According to rev-vdW-DF2//r²SCAN+rVV10, N₂ on the (101) surface of α-cristobalite SiO₂ carrying 4.9 Si–CH₃ groups per nm² (not dissociated, surface concentration 0.61E14 cm-2) (remark: not checked against measurements) has an adsorption energy (negative if bound) of -0.10 eV. According to ωB97M-V//r²SCAN+rVV10, Sn(NMe2)4 adsorbed on Si(100)-(2×1), with one H on each dimer atom (not dissociated, surface concentration 0.85E14 cm-2) (remark: not checked against measurements; at best metastable, as a reacted form is lower in r2SCAN+rVV10) has an adsorption energy (negative if bound) of -0.80 eV. According to r²SCAN+rVV10, phenol adsorbed on Ru(0001), with a quarter layer of O in hcp hollows (2×2) (not dissociated, surface concentration 0.99E14 cm-2) (remark: not checked against measurements) has an adsorption energy (negative if bound) of -1.24 eV. At the RPBE//rev-vdW-DF2 level, SiCl₂I₂ on the Ni/Si-terminated (111) surface of NiSi (remark: the same calculation in rev-vdW-DF2 missed its lab check) shows an adsorption energy E_ads (negative = bound) of 0.27 eV and a formation energy (gas-phase reference states: HCl, SiH₄, HI, H₂) of -2.23 eV. According to RPBE-D3//r²SCAN+rVV10, bare m-HfO₂(1̄11) with adsorbed MoF₆ (not dissociated, surface concentration 0.76E14 cm-2) (remark: not checked against measurements; at best metastable, as a reacted form is lower in r2SCAN+rVV10) has an adsorption energy (negative if bound) of -1.64 eV. At the vdW-DF2 level, BuSH adsorbed on TiN(111), with a full layer of O in the places of the next N (not dissociated, surface concentration 1.08E14 cm-2) (remark: not checked against measurements; the slab relaxes otherwise than in r2SCAN+rVV10; an idealized termination) shows an adsorption energy (negative if bound) of -1.12 eV. At the HSE06-D3//r²SCAN+rVV10 level, O₃ adsorbed on monolayer MoS₂ (freestanding) (not dissociated, surface concentration 0.72E14 cm-2) (remark: not checked against measurements; at best metastable, as a reacted form is lower in r2SCAN+rVV10) shows an adsorption energy (negative if bound) of -0.18 eV. At the RPBE-D3//r²SCAN+rVV10 level, SiH2(NMe2)2 adsorbed on bare monoclinic ZrO2(-111) (not dissociated, surface concentration 0.75E14 cm-2) (remark: not checked against measurements) shows an adsorption energy (negative if bound) of -1.74 eV.